Computed values

Within r²SCAN with half a core hole, an O atom (of a hydroxyl; neighbours Zn at 1.99 Å (which has 4 O), Zn at 2.04 Å (6 O), In at 2.15 Å (6 O); H at 1.007 Å; 1.01 Å from the defect) at interstitial H (charge +1; as a hydroxyl; nearest metals Zn at 2.3 Å, Zn at 2.3 Å, Zn at 2.6 Å, Zn at 2.6 Å and In at 2.8 Å) in amorphous InGaZnO₄ (smeared by 1 eV, energy axis anchored to the peak position measured for ZnO) (remark: not checked against measurements; a learned potential made the glass) is found to have an oxygen K-edge photoabsorption cross section at peak 1 of 4 of 0.75 Mb, an O K-edge XAS intensity at the top of peak 2 of 4 (as a cross section) of 0.80 Mb, an O K-edge XANES peak cross-section (peak 3 of 4) of 1.54 Mb and an O K-edge absorption cross section at the 4th of 4 peaks of 0.63 Mb.
Within r²SCAN with half a core hole, an O atom (neighbours Ga at 1.84 Å (which has 4 O), Ga at 1.88 Å (5 O), In at 2.15 Å (6 O)) in a-InGaZnO (In:Ga:Zn = 1:3:2) (defect-free, melt-quenched sample 3, broadened by 1 eV, energy scale aligned to the experimental peak of ZnO) (remark: not checked against measurements; a learned potential made the glass) is found to have an oxygen K-edge photoabsorption cross section at peak 1 of 2 of 1.05 Mb and an O K-edge XAS intensity at the top of peak 2 of 2 (as a cross section) of 1.31 Mb.
An O atom (neighbours Zn at 1.90 Å (which has 4 O), In at 2.03 Å (6 O), In at 2.05 Å (6 O)) in a-InGaZnO (In:Ga:Zn = 3:1:2) (defect-free cell from quench 4, reconstructed into a lower-energy geometry, 1 eV spectral smearing, energy scale anchored to the experimental peak of ZnO) was studied in LAK with a full core hole on r²SCAN geometries (remark: not checked against measurements; a learned potential made the glass), where its oxygen K-edge photoabsorption cross section at peak 1 of 2 equals 0.96 Mb and its O K-edge XAS intensity at the top of peak 2 of 2 (as a cross section) equals 0.84 Mb.
Within LAK with a full core hole on r²SCAN geometries, an O atom (neighbours Zn at 1.96 Å (which has 4 O), Zn at 1.99 Å (4 O), In at 2.15 Å (6 O), In at 2.16 Å (6 O)) in a-InGaZnO (In:Ga:Zn = 2:1:1) (defect-free cell from quench 4, reconstructed into a lower-energy geometry, 1 eV spectral smearing, energy scale anchored to the experimental peak of ZnO) (remark: not checked against measurements; a learned potential made the glass) is found to have an oxygen K-edge photoabsorption cross section at peak 1 of 4 of 0.90 Mb, an O K-edge XAS intensity at the top of peak 2 of 4 (as a cross section) of 0.89 Mb, an O K-edge XANES peak cross-section (peak 3 of 4) of 0.77 Mb and an O K-edge absorption cross section at the 4th of 4 peaks of 0.34 Mb.
Within r²SCAN with a full core hole, an O atom (neighbours In at 2.08 Å (which has 5 O), In at 2.11 Å (6 O), In at 2.16 Å (6 O)) in amorphous In-Ga-Zn oxide (In:Ga:Zn = 10:1:1) (defect-free, quenched sample 2, 1 eV broadening, energy scale calibrated to ZnO's measured peak) (remark: not checked against measurements; a learned potential made the glass) is found to have an oxygen K-edge photoabsorption cross section at peak 1 of 2 of 0.94 Mb and an O K-edge XAS intensity at the top of peak 2 of 2 (as a cross section) of 0.89 Mb.
Within r²SCAN with half a core hole, an O atom (neighbours Ga at 1.82 Å (which has 4 O), Ga at 1.90 Å (5 O), Ga at 1.97 Å (5 O)) in amorphous Ga2O3 (defect-free, quenched sample 3, 1 eV broadening, energy scale calibrated to ZnO's measured peak) (remark: not checked against measurements; a learned potential made the glass) is found to have an oxygen K-edge photoabsorption cross section at peak 1 of 3 of 1.03 Mb, an O K-edge XAS intensity at the top of peak 2 of 3 (as a cross section) of 0.98 Mb and an O K-edge XANES peak cross-section (peak 3 of 3) of 1.08 Mb.
Within LAK with a full core hole on r²SCAN geometries, an O atom (neighbours Ga at 1.88 Å (which has 5 O), Zn at 1.93 Å (4 O), In at 2.06 Å (5 O)) in amorphous In-Ga-Zn oxide (In:Ga:Zn = 1:1:4) (defect-free, quenched sample 1, 1 eV broadening, energy scale calibrated to ZnO's measured peak) (remark: not checked against measurements; a learned potential made the glass) is found to have an oxygen K-edge photoabsorption cross section at peak 1 of 3 of 0.87 Mb, an O K-edge XAS intensity at the top of peak 2 of 3 (as a cross section) of 0.68 Mb and an O K-edge XANES peak cross-section (peak 3 of 3) of 0.70 Mb.
Within LAK with a full core hole on r²SCAN geometries, the mean spectrum of 8 random O atoms in a-InGaZnO (In:Ga:Zn = 4:2:3) (defect-free, melt-quenched sample 1, broadened by 1 eV, energy scale aligned to the experimental peak of ZnO) (remark: not checked against measurements; a learned potential made the glass) is found to have an oxygen K-edge photoabsorption cross section at peak 1 of 2 of 0.92 Mb and an O K-edge XAS intensity at the top of peak 2 of 2 (as a cross section) of 0.67 Mb.
Within r²SCAN with half a core hole, an O atom (neighbours Zn at 2.02 Å (which has 4 O), Zn at 2.03 Å (4 O), In at 2.19 Å (6 O), In at 2.19 Å (6 O)) in amorphous In-Ga-Zn oxide (In:Ga:Zn = 2:1:2) (defect-free, quenched sample 2, 1 eV broadening, energy scale calibrated to ZnO's measured peak) (remark: not checked against measurements; a learned potential made the glass) is found to have an oxygen K-edge photoabsorption cross section at peak 1 of 2 of 1.25 Mb and an O K-edge XAS intensity at the top of peak 2 of 2 (as a cross section) of 1.02 Mb.
An O atom (neighbours Zn at 1.96 Å (which has 4 O), Zn at 1.99 Å (4 O), Zn at 2.06 Å (5 O), In at 2.12 Å (5 O)) in amorphous In-Zn oxide (In:Zn = 1:3) (defect-free, quenched sample 2, 1 eV broadening, energy scale calibrated to ZnO's measured peak) was studied in LAK with a full core hole on r²SCAN geometries (remark: not checked against measurements; a learned potential made the glass), where its oxygen K-edge photoabsorption cross section at peak 1 of 2 equals 0.92 Mb and its O K-edge XAS intensity at the top of peak 2 of 2 (as a cross section) equals 0.69 Mb.
An O atom (neighbours In at 2.12 Å (which has 6 O), In at 2.17 Å (5 O), In at 2.26 Å (6 O), In at 2.27 Å (5 O); 2.76 Å from the defect) at an O vacancy (charge +2; the missing O was bonded to 2 In and 1 Ga; nearest metals In at 2.4 Å, In at 2.5 Å, Ga at 3.0 Å, In at 3.2 Å and Ga at 3.4 Å) in amorphous In-Ga oxide (In:Ga = 3:1) (1 eV broadening, energy scale calibrated to ZnO's measured peak) was studied in r²SCAN with half a core hole (remark: not checked against measurements; a learned potential made the glass), where its oxygen K-edge photoabsorption cross section at peak 1 of 2 equals 1.40 Mb and its O K-edge XAS intensity at the top of peak 2 of 2 (as a cross section) equals 0.99 Mb.
Within r²SCAN with a full core hole, an O atom (of a hydroxyl; neighbours Ga at 1.93 Å (which has 5 O), In at 2.12 Å (5 O); H at 0.993 Å; 0.99 Å from the defect) at interstitial H (charge +1; as a hydroxyl; nearest metals Ga at 2.4 Å, In at 2.6 Å, In at 2.6 Å, In at 2.9 Å and In at 3.2 Å) in amorphous In-Ga oxide (In:Ga = 1:1) (1 eV broadening, energy scale calibrated to ZnO's measured peak) (remark: not checked against measurements; a learned potential made the glass) is found to have an oxygen K-edge photoabsorption cross section at peak 1 of 2 of 1.63 Mb and an O K-edge XAS intensity at the top of peak 2 of 2 (as a cross section) of 0.40 Mb.
Within r²SCAN with half a core hole, an O atom (neighbours Zn at 1.93 Å (which has 4 O), Zn at 1.96 Å (2 O), Zn at 1.97 Å (5 O), In at 2.12 Å (5 O); 3.06 Å from the defect) at an O vacancy (charge 0; the missing O was bonded to 1 In and 3 Zn; nearest metals Zn at 1.4 Å, Zn at 1.8 Å, Zn at 1.9 Å, In at 2.3 Å and Zn at 3.0 Å) in amorphous indium-zinc oxide (1:1 In:Zn) (smeared by 1 eV, energy axis anchored to the peak position measured for ZnO) (remark: not checked against measurements; a learned potential made the glass) is found to have an oxygen K-edge photoabsorption cross section at peak 1 of 2 of 1.17 Mb and an O K-edge XAS intensity at the top of peak 2 of 2 (as a cross section) of 0.46 Mb.
An O atom (of a hydroxyl; neighbours Ga at 1.97 Å (which has 5 O), Zn at 2.10 Å (4 O), Zn at 2.21 Å (4 O); H at 0.971 Å; 0.97 Å from the defect) at interstitial H (charge +1; as a hydroxyl; nearest metals Ga at 2.3 Å, Zn at 2.4 Å, Zn at 2.5 Å, Zn at 2.6 Å and In at 3.1 Å) in a-InGaZnO (In:Ga:Zn = 1:1:2) (smeared by 1 eV, energy axis anchored to the peak position measured for ZnO) was studied in r²SCAN with half a core hole (remark: not checked against measurements; a learned potential made the glass), where its oxygen K-edge photoabsorption cross section at peak 1 of 3 equals 1.47 Mb, its O K-edge XAS intensity at the top of peak 2 of 3 (as a cross section) equals 1.02 Mb and its O K-edge XANES peak cross-section (peak 3 of 3) equals 0.96 Mb.
An O atom (neighbours In at 2.06 Å (which has 6 O), In at 2.08 Å (6 O), In at 2.11 Å (6 O)) in amorphous In-Ga-Zn oxide (In:Ga:Zn = 4:1:1) (defect-free, quenched sample 3, 1 eV broadening, energy scale calibrated to ZnO's measured peak) was studied in r²SCAN with a full core hole (remark: not checked against measurements; a learned potential made the glass), where its oxygen K-edge photoabsorption cross section at peak 1 of 2 equals 0.73 Mb and its O K-edge XAS intensity at the top of peak 2 of 2 (as a cross section) equals 0.89 Mb.
Within r²SCAN with a full core hole, an O atom (neighbours Zn at 1.91 Å (which has 4 O), Zn at 1.99 Å (5 O), In at 2.13 Å (5 O), Zn at 2.35 Å (5 O)) in a-InGaZnO (In:Ga:Zn = 5:1:3) (defect-free, melt-quenched sample 2, broadened by 1 eV, energy scale aligned to the experimental peak of ZnO) (remark: not checked against measurements; a learned potential made the glass) is found to have an O K-edge peak absorption cross section (single peak) of 1.03 Mb.